First-principles data

Compound; Space group; System; Theory; Remark; Result
BaHgSn (10-11) surface; P6_3/mmc, #194; terminated by a half-occupied layer of Ba over Hg; r²SCAN; -; direction-averaged surface stress (tensile positive) 0.5 N/m
SmOCl; P4/nmm; -; r²SCAN; 4f levels left out; "energy above the hull (EAH) 0.0 meV/atom; density ρ 6.26 g/cm³"
BaY2Te4; Pnma, #62; magnesium at the yttrium position (Mg(Y)), site 4c at 0.06 0.25 0.39, in the growth that favours it most; r2SCAN+rVV10 with HSE06 band edges; -; formation energy ΔE_f with the Fermi level at the center of the bandgap 0.18 eV
HfZrAu2Ga2; P-6m2; (10-10) surface, ending in half a plane of Au over 2 Ga and, on the other side, ending in half a plane of Au over HfZr; r²SCAN; -; "mean surface energy γ 1.91 J m-2; half the trace of the mean surface stress tensor (tensile positive) 2.8 N/m"
CsCu5Se3 (001) surface; Pmma, #51; terminated by Cs over 2 Se, from the bulk band edges; HSE06; -; valence band maximum below the vacuum level 2.58 eV
LiTlNd2Mo4O16; C2/c, #15; antisite lithium on the neodymium sublattice (Li(Nd)); HSE06; "further charges may be stable; 4f levels left out"; "(−2/−1) charge transition level above the VBM 0.78 eV; (−2/−1) charge transition level below the CBM 3.03 eV"
Zn3InGaO6; R3m, #160; magnesium at the indium position (Mg(In)), in the growth that favours it most; r2SCAN with HSE06 band edges; further charges may be stable; "ΔE_f(q = +1) with the Fermi energy at the VBM 2.75 eV; ΔE_f(q = -1) with the Fermi energy at the VBM 2.54 eV"
PtP2S6; C2, #5; fluorine at the sulfur position (F(S)), site 4c at 0.24 -0.0 0.76, in the growth that favours it most; r2SCAN+rVV10 with HSE06 band edges; -; "ΔE_f(q = +1) with the Fermi energy at the VBM 0.38 eV; ΔE_f(q = 0) with the Fermi energy at the VBM 1.05 eV; ΔE_f(q = -1) with the Fermi energy at the VBM 2.75 eV"
LaMnSbO; P4/nmm; (100) surface, ending in LaMnSbO over LaMnSbO, from the bulk band edges; r²SCAN; -; valence band maximum below the vacuum level 3.58 eV
ordered AgInTe1.5S0.5; C2, #5; indium vacancy (V(In)), in the growth that favours it most; r2SCAN+rVV10 with HSE06 band edges; further charges may be stable; formation energy ΔE_f with the Fermi level at the center of the bandgap 1.63 eV
Nb2MoO8; P1, #1; oxygen interstitial (O(i)); r2SCAN with HSE06 band edges; -; "(+3/+4) charge transition level above the VBM 0.04 eV; (+3/+4) charge transition level below the CBM 3.25 eV; (0/+1) charge transition level above the VBM 1.95 eV; (0/+1) charge transition level below the CBM 1.35 eV; (−2/0) charge transition level above the VBM 2.06 eV; (−2/0) charge transition level below the CBM 1.23 eV"
Y4IrIn (110) surface; F-43m, #216; terminated by In over 5 Y; r²SCAN; -; vacuum work function 3.39 eV
scheelite-type lanthanum orthoarsenate (101) surface; -; terminated by La over O; r²SCAN; -; γ_surf 1.00 J m-2
scheelite calcium tungsten oxide; -; interstitial hydrogen atom (H(i)); r2SCAN with HSE06 band edges; further charges may be stable; "0–0 transition energy for hole capture starting from charge state -1 4.11 eV; relaxation energy E_rel (hole capture, initial charge -1) 2.57 eV; vertical emission energy for radiative hole capture by the -1 state 1.54 eV; 300 K emission peak width (FWHM) for capture of a VBM hole by the -1 charge state 0.95 eV"
Bi2NiGaO6 (0001) surface; R3, #146; terminated by Ni over 3 O, from the bulk band edges; HSE06; -; valence band maximum below the vacuum level 5.02 eV
C10H12MnN2O6 (010) surface; C2/c, #15; terminated by 2 H (out of O2H2) over 2 O (out of O2H2) and 2 H; r2SCAN+rVV10; -; "occupied surface-state energy relative to the VBM 0.22 eV; direction-averaged surface stress (tensile positive) -0.2 N/m"